Formula & Space group & Case & Theory & Remark & Ionization potential [eV] & experimental value \\
\hline
HgS & P63mc & (10-10) surface, 3.6 Å film & DFT-LDA & - & 5.1 & HgS (phase not stated): ionisation energy = 5.9 eV (photoelectric threshold) \\
InSb (indium antimonide) & - & (110) slab, about 9 Å thick, with P for the outermost Sb & GGA-PBEsol & - & 4.9 & - \\
PbSnO2 & P4/nmm & sheet, 4 layers & DFT-LDA & - & 3.7 & - \\
ordered Cd₀.₅Hg₀.₅Te & R3m, rhombohedral & (11-20) face, 7.1 Å film & HSE & - & 5.6 & - \\
CdSe & - & (10-10) film, about 15 Å thick, with Te for the outermost Se & PBE+D3(BJ) & - & 5.0 & - \\
CdI2-type germanium diiodide & - & 2D form, 1 layer & r²SCAN+rVV10 & - & 6.0 & - \\
SnSi₂N₄ & P2₁/m, monoclinic & (010) face, 7.6 Å film & PBEsol+D3(BJ) & - & 5.5 & - \\
Li₄NF & I4₁/a, tetragonal & (001) face, 7.4 Å film & HSE & - & 3.0 & - \\
In3P2As & P3m1 & (11-20) surface, 4.2 Å film & HSE06@PBE & - & 5.6 & - \\
AlAs (aluminum arsenide) & - & (110) face, 4.1 Å film & HSE & - & 6.1 & AlAs (F-43m): ionisation energy = 6 eV \\
GaAlN2 & P3m1 & (11-20) surface, 6.3 Å film & GGA-PBEsol & - & 5.9 & - \\
anatase titanium dioxide & I4₁/amd, tetragonal & (110) face, 5.4 Å film & GGA-PBE & - & 7.2 & TiO2 (anatase, I41/amd): ionisation energy = 7.3 eV (valence band maximum relative to vacuum) \\
KSn₂AsBr₂ & P-6m2, hexagonal & (11-20) face, 4.2 Å film & r²SCAN & - & 4.6 & - \\
ZrSnS₂Se₂ & Pm, monoclinic & 2D form, 1 layer & HSE & doubtful & 6.5 & - \\
AgReO₄ (silver perrhenate) & I4₁/a, tetragonal & (001) face, 8.7 Å film & r²SCAN & - & 7.4 & - \\
SiP (silicon phosphide) & - & neutral antisite silicon on the phosphorus sublattice (Si_P) (site 3 of 3) in a sheet, 36-atom cell & r²SCAN & doubtful & 5.7 & - \\